bare Pd(111), C atom (in C2H5; bonded to 3 H and C; one of 2 alike) of reacted GaEt3 (split into C2H5Ga (on Pd) and 2 × C2H5 (on Pd)), coverage 0.95 per nm² by r²SCAN ΔSCF on r²SCAN+rVV10 geometries (remark: not checked against measurements; other products may be lower) -> ΔBE (C 1s, adsorbate-free surface WF added) vs. C bonded to 3 H and C in TEGa gas -1.07 eV, initial-state part of the C 1s shift (relative to C bonded to 3 H and C in gaseous GaEt3, after adding the adsorbate-free surface's work function) 1.31 eV, final-state (screening) part of the C 1s shift (relative to C bonded to 3 H and C in gaseous GaEt3, after adding the adsorbate-free surface's work function) -2.38 eV
insertion BBr3(g) + GeH2(g) → BBr2GeH2Br(g) by PBE0-D3(BJ)//ωB97X-D3(BJ) -> reaction enthalpy ΔHr (298 K) -181.4 kJ/mol
bare Cu2O(111), surface Cu atom (bonded to O, and to O of the adsorbate; 0.6 Å below the adsorbate-free surface's top heavy atom; one of 2 alike) beside reacted hexafluoroacetylacetone (enol) (split into C5HF6O2 (on Cu) and H (on O)), coverage 0.81 per nm² by HSE06 ΔSCF on r²SCAN+rVV10 geometries (remark: its lab check passed, but had no case like this; another termination may be more stable; the surface is metastable, as it has a lower form; includes a rearrangement of the slab; its calibration, in a metal, may not carry over; other products may be lower; less sure for a transition metal in a compound) -> EB(Cu 2p3/2) (adsorbate-free surface E_vac = 0, calibrated to one experimental line) 937.77 eV
unmodified rhodium (111), ordered monolayer of the amine C10H6F17N (R-NH2 → RNH2*, R = 1H,1H,2H,2H-perfluorodecyl), 2-molecule cell, 3.22 molecules/nm² by rev-vdW-DF2 (remark: this kind of calculation missed its lab check) -> ML thickness (top atom of uncoated substrate to top atom of film, leaving out H) 13.0 Å
monoclinic HfO2(001) film with Ti3AlC(001) top and bottom electrodes, O atom (bonded to 3 Hf at 2.01 to 2.12 Å; 2.6 Å from the defect's centre; 3.5 Å into the monoclinic HfO2(001) from the electrode's outer plane) at interstitial O (1.9 Å into the monoclinic HfO2(001) from the electrode's outer plane) in a stack by LAK ΔSCF on r²SCAN geometries (remark: atoms' shifts narrowly missed their lab check; one small model of the interface; the stack's own moments are left out; the oxide's binding energies are probably too high) -> O 1s BE (vs. EF, calibrated to one measured line) 531.22 eV
a single Nb adatom on monolayer 1T-HfS2 by transition-state theory on PBEsol with r²SCAN+rVV10's prefactor (remark: the same calculation in r2SCAN+rVV10 missed its lab check on barriers) -> hopping rate per path in the easiest direction at 25 °C 1e-11 s⁻¹, hopping rate per path in the easiest direction at 100 °C 6.1e-07 s⁻¹, hopping rate per path in the easiest direction at 250 °C 0.17 s⁻¹, hopping rate per path in the easiest direction at 400 °C 180 s⁻¹
arsenic-doped diamond (Fd-3m, 0.781% of C sites substituted, 1.4×10²¹ cm⁻³), neutral dopants on a regular lattice, r2SCAN cell of the dopant-free crystal, SOC off by HSE06 on r²SCAN geometries (remark: not checked against measurements) -> cell volume times rms matrix element of the dopant potential between conduction states separated by 0.88 Å⁻¹ and lying 0.00 eV from the band edge 71 eV Å³
α-Al2O3, interstitial rhodium (Rh(i)), charge 0, spin 1/2, about C1 symmetry, nucleus: O with 4 Al at 1.82 to 2.20 Å and 1 Rh at 2.10 Å, 2.1 Å from the atom with the most spin by DD-PBE0 on HSE06 geometries -> ¹⁷O isotropic hyperfine coupling constant -35.7 MHz, anisotropic part b of the ¹⁷O hyperfine interaction (A∥ = a_iso + 2b) -10.0 MHz, ¹⁷O CQ 1.38 MHz, net spin within the atom's Voronoi cell 0.058 electrons
O vacancy with added H near the interface of orthorhombic Hf0.5Zr0.5O2(100) on amorphous SiO2, 1.9 Å from interface 1 on the amorphous SiO2 side by HISS (remark: one site in one model; the passivant doesn't stay bonded at the defect; a nearby site is lower; a lower state of another sort isn't counted; the same calculation in HSE06 missed its lab check) -> Et − EV (+3/+1, o-Hf0.5Zr0.5O2) 2.25 eV
glassy Ga2O3, O atom (bonded to 3 Ga; 2.83 Å from the defect) at an O vacancy holding one H (charge -1; as H on metal; the missing O was bonded to 3 Ga; nearest metals Ga at 2.0 Å, Ga at 2.0 Å, Ga at 2.6 Å, Ga at 2.7 Å and Ga at 3.0 Å) by r2SCAN (remark: such values missed their lab check; a learned potential made the glass; metals trap two of the electrons) -> C_Q (e²qQ/h) of ¹⁷O 5.04 MHz, quadrupolar asymmetry 0.21
interstitial O near the interface of Al2SiO5 on GaN(0001), 4.6 Å into the amorphous Al2SiO5 from interface 2, the N face, (000-1), of GaN against Al2SiO5, bonded to 2 Al + 1 O at charge 0, bonded to 2 Al at charge -2 by HISS (remark: one site in one model; shallow levels aren't counted; includes a wider rearrangement of the stack; the defect moves or rebonds away from this site; its depth differs with its charge) -> equilibrium charge state with EF = E_VBM of GaN 0.00 e, stable charge q at the GaN conduction-band edge Fermi level position -2 e
V_N + F near the HfO2/GaN(0001) interface, 1.5 Å deep in GaN, interface 1, Ga-face (0001) GaN/HfO2 by HISS (remark: one site in one model; the defect moves or rebonds away from this site; includes a wider rearrangement of the stack; not checked against measurements) -> F binding energy at fixed charge state q = +2 (free-atom reference, positive = bound) 4.38 eV, F binding energy at fixed charge state q = +1 (free-atom reference, positive = bound) 2.83 eV, binding energy of F in the p-type limit (EF at the GaN VBM, free-atom reference, positive if bound) 2.27 eV, binding energy relative to an isolated F atom with the Fermi level at midgap of GaN (positive = bound) 4.19 eV
As vacancy near the interface of pseudomorphic In0.5Ga0.5P on GaAs(001), 7.7 Å into the GaAs from interface 1, site bonded to 4 Ga by HSE06 (remark: one site in one model; a metastable level; the defect moves or rebonds away from this site; not converged with the cell's size; this method missed its lab check) -> position of the vertical -2 → -3 level above the top of the valence band of GaAs 1.00 eV, relaxation energy after the vertical transition from charge -2 to -3 0.28 eV, position of the vertical -3 → -2 level above the top of the valence band of GaAs 0.57 eV, relaxation energy after the vertical transition from charge -3 to -2 0.15 eV, ΔQ (-2/-3) 3.3 amu^½ Å
zinc blende GaSb, gallium–gallium defect pair (Ga(Sb)–Ga(Sb)), most stable geometry for each charge state by HSE06 (remark: the pair may not be bound; an unsure charge correction; not checked against measurements) -> relaxation volume in charge state -3 with the Fermi level at the valence band maximum -12.5 Å³, relaxation volume in charge state -3 with the Fermi level at the conduction band minimum -86.1 Å³
zircon-type ZrSiO4, nitrogen-for-oxygen substitution (N(O)) by HSE06 (remark: a further charge may be stable; the carriers may be the host's own; a charge may not be stable; not checked against measurements) -> highest stable charge q 5 e
CoCl2(10-14) facet, reaction Co* + 2 Cl* + 2 H2O(g) → Co vacancy + Co(OH)2(g) + 2 HCl(g) at a top Co atom (originally bonded to 5 Cl), 1.49 nm² slab cell by HSE06-D3(BJ)//r²SCAN+rVV10 (remark: r2SCAN+rVV10 missed its lab check on which materials etch) -> overall reaction energy, normalized per atom removed 4.83 eV
amorphous indium gallium zinc oxide with an atomic ratio of In:Ga:Zn = 2:1:3, Zn atom (with a share of the trapped electrons; neighbours O at 2.01, 2.01 and 2.12 Å; nearest metal Zn at 2.42 Å; 4.44 Å from the defect) at interstitial H (charge -1; as a hydroxyl; nearest metals Zn at 2.5 Å, Ga at 2.7 Å, Zn at 2.7 Å, In at 2.9 Å and In at 2.9 Å) by LAK ΔSCF on r²SCAN geometries (remark: not checked against measurements; a learned potential made the glass; it may ionize in a larger cell; metals trap two of the electrons, and in HSE06 such forms are almost never as stable as charge +1; includes a lasting rearrangement of the glass; without the cell's charged background, about 0.2 eV higher per unit of positive charge) -> Zn 2p chemical shift in binding energy, referenced to the average of all Zn sites in the defect-free film 0.27 eV
isolated slab with 5 metal-atom layers built from bulk antipolar Pbca HfO2 in the (211) orientation, indexed with a = 10.0 Å, b = 5.2 Å, c = 5.0 Å, coverage of 3 HF per 89 Å² on each surface by one-shot HSE06 on r²SCAN+rVV10 orbitals and geometries (remark: not checked against measurements) -> surface formation energy (mean of both faces, relative to the crystal and free HF at 0 K) 0.21 J/m², relative energy (references: bulk monoclinic P21/c and free HF, 0 K) 115.6 meV per cation, energy of the uncleaved crystal above the bulk monoclinic phase (space group P21/c) 56.9 meV per cation, total-energy change on adsorption per HF added to the pristine slab (negative if stabilizing) -1.914 eV
amorphous oxide of In and Ga in the atomic ratio 3:1, O atom (bonded to 2 In and 1 Ga; 3.62 Å from the defect) at interstitial H (charge -1; as H on metal; nearest metals In at 1.9 Å, In at 1.9 Å, In at 2.4 Å, In at 3.1 Å and In at 3.2 Å) by r2SCAN (remark: not checked against measurements; a learned potential made the glass; usually not the lowest form at this charge; without the cell's charged background, about 0.2 eV higher per unit of positive charge; with the core hole its sign may differ) -> initial-state O 1s core-level shift (CLS) from the mean O binding energy in the defect-free film -0.45 eV, change in the atom's initial-state O 1s binding energy on introducing the defect -0.01 eV
zinc-blende GaAs (F-43m), vacancy of Ga next to interstitial H, net spin 1 μB at charge -1 and 0 μB at charge -2 by DD-r²SCAN (remark: such values missed their lab check) -> energy released on relaxing charge state -1 from the equilibrium geometry of charge state -2 to its own 0.10 eV, Huang–Rhys factor for lattice relaxation after the charge-state change -2 → -1, evaluated in charge state -1 7.5, effective phonon energy at charge -1, -1/-2 configuration coordinate 13 meV, energy released on relaxing charge state -2 from the equilibrium geometry of charge state -1 to its own 0.14 eV, Huang–Rhys factor for lattice relaxation after the charge-state change -1 → -2, evaluated in charge state -2 9.2, effective phonon energy at charge -2, -1/-2 configuration coordinate 14 meV
gaseous Ga(SMe)3, name: tris(methanethiolato)gallium by binary-encounter-Bethe (BEB) theory on G0W0 levels//ωB97X-D3(BJ) (remark: not checked against measurements) -> electron energy at the ionization cross section maximum 66 eV
amorphous oxide of In and Zn in the atomic ratio 5:1, In atom (neighbours O at 2.15, 2.15, 2.18, 2.18 and 2.39 Å; H at 1.96 Å; nearest metal Zn at 2.87 Å; 1.96 Å from the defect) at an O vacancy holding one H (charge 0; as H on metal; the missing O was bonded to 4 In; nearest metals In at 1.8 Å, In at 2.4 Å, In at 2.7 Å, In at 2.7 Å and Zn at 3.4 Å) by r2SCAN (remark: not checked against measurements; a learned potential made the glass; it may ionize in a larger cell; this method's Ga and In couplings were 30 to 70% too small in two measured radicals; the isotropic part lacks core polarization; this form is never the stable one in HSE06) -> ¹¹⁵In isotropic hyperfine coupling constant 52.3 MHz, ¹¹⁵In HFCC (smallest-magnitude principal component) 45.7 MHz, principal ¹¹⁵In hyperfine coupling constant of intermediate magnitude 46.9 MHz, strongest principal hyperfine coupling to the indium-115 nucleus 64.2 MHz
Re diffusion along the (11-21)[1-100] symmetric tilt grain boundary in hcp Ru by PBEsol (remark: the same calculation in r2SCAN missed its lab check) -> vacancy-mediated migration barrier of substitutional Re on Ru sites along [1-100], as an Re–vacancy pair 1.51 eV, vacancy-mediated migration barrier of substitutional Re on Ru sites along [11-2-6], as an Re–vacancy pair 1.61 eV
cubic ordered Ga0.25Al0.75P (P-43m, no. 215), tungsten-for-gallium substitution (W(Ga)), chemically ordered alloy by HSE06 (remark: spin-orbit coupling matters here, and is left out; less sure for a partly filled d or f shell) -> (1+/0) donor level above the valence band 1.54 eV, (1+/0) donor level below the conduction band 0.76 eV, (0/1-) acceptor level above the valence band 2.03 eV, (0/1-) acceptor level below the conduction band 0.27 eV
bare MgO (100) substrate, surface Mg atom (bonded to 5 O, and to F of the adsorbate; 0.1 Å above the adsorbate-free surface's top heavy atom; one of 4 alike) beside intact adsorbed MoF6, surface coverage 0.71 nm⁻² by r²SCAN on r²SCAN+rVV10 geometries (remark: a bond of the surface opens) -> atoms-in-molecules (AIM) charge on Mg in the ground state 1.68 e, atoms-in-molecules (AIM) charge on Mg with the core vacancy present and its charge counted 2.30 e
out-diffusion of S at the tetragonal MoSi2(112) surface with Si termination, 1.2 × 10¹⁴ S atoms/cm², migration from the most favorable site 2.15–4.3 Å deep to the most favorable one no deeper than 2.15 Å by rev-vdW-DF2 (remark: not checked against measurements; metastable, as a structure with a displaced host atom lies over 1 eV lower; the saddle leads to a state with a displaced host atom; not the effective barrier, as the route passes a lower minimum that would trap the atom) -> ETS − EIS without zero-point energy 0.97 eV
InGaZnO4 (P2/m), W on In's site next to Zn on Ga's site, with its cations ordered, on the In site with 6 O neighbours at a mean 2.19 Å, net spin 0 μB at charge +2 and 1 μB at charge +1 by HSE06 (remark: from an extrapolated curve; such values missed their lab check) -> energy released on relaxing charge state +1 from the equilibrium geometry of charge state +2 to its own 1.16 eV, Huang–Rhys factor for lattice relaxation after the charge-state change +2 → +1, evaluated in charge state +1 57
the reaction Al(CH3)* → Al* + CH3* on Al/Rh-terminated RhAl(110) precovered with 15.8 Al per nm², 1.01 nm² cell by harmonic transition-state theory on optB88-vdW//rev-vdW-DF2 (remark: the same calculation in rev-vdW-DF2 missed its lab check on clean surfaces' barriers; the surface itself rearranges) -> log10 k_fwd (s⁻¹) at 200 °C 2.8, log10 k_fwd (s⁻¹) at 300 °C 4.4, log10 k_fwd (s⁻¹) at 400 °C 5.5, log10 of the reverse reaction rate per site in s⁻¹ at unit coverages and 300 °C 6.2
amorphous oxide of Ga and Zn in the atomic ratio 5:1, Ga atom (bonded to 4 O; 3.97 Å from the defect) (the lower in coupling of 2 such) at an O vacancy (charge 0; the missing O was bonded to 3 Ga and 1 Zn; nearest metals Ga at 1.6 Å, Ga at 1.8 Å, Ga at 2.1 Å, Zn at 2.7 Å and Ga at 3.5 Å) by HSE06 on r²SCAN geometries (remark: such values missed their lab check; a learned potential made the glass) -> quadrupole interaction constant C_Q of the ⁷¹Ga nucleus 22.1 MHz
amorphous oxide of Ga and Zn in the atomic ratio 2:1, Ga atom (bonded to 4 O; 3.57 Å from the defect) at interstitial H (charge -1; as H on metal; nearest metals Ga at 1.6 Å, Ga at 2.5 Å, Ga at 2.9 Å, Ga at 3.0 Å and Ga at 3.2 Å) by r2SCAN (remark: not checked against measurements; a learned potential made the glass; usually not the lowest form at this charge; without the cell's charged background, about 0.2 eV higher per unit of positive charge; with the core hole its sign may differ) -> initial-state Ga 1s core-level shift (CLS) from the mean Ga binding energy in the defect-free film 0.47 eV, change in the atom's initial-state Ga 1s binding energy on introducing the defect 0.03 eV
transition state of the gas-phase reaction Mo(N(CH3)2)4 + Si(NH2)4 → Mo(N(CH3)2)3(NH2) + Si(NH2)3(N(CH3)2), singlet path, step 1 of 2; second reactant: a molecular model of an amino group; surface modeled: silicon nitride by ωB97X-D3(BJ) -> r(Mo–N) of the scissile bond 2.05 Å, Mayer bond order of the reaction's scissile Mo–N bond 0.65, r(Si–N) of the scissile bond 1.78 Å, Mayer bond order of the reaction's scissile Si–N bond 0.99, separation of the molybdenum and nitrogen atoms between which the reaction forms a bond 2.37 Å, Mayer bond order (MBO) of the Mo–N bond created during the reaction 0.34
monolayer of MoS2, one impact of a neutral 5 eV O atom, incident along the normal, aimed at a point 0.1 Å from the highest Mo atom, on a line that passes 1.77 Å from S at the top and 1.80 Å from S at the top, slab at 0 K by r²SCAN molecular dynamics (remark: the total energy wasn't well conserved; one trajectory, not a mean) -> highest recoil energy among the slab's sulfur atoms 3.35 eV, highest recoil energy among the slab's molybdenum atoms 1.23 eV